At the SevenNet-l3i5 (machine-learned potential) level, Sr4Ag3AuBi4 (#215) shows an atomic volume of 31.1 Å³/atom.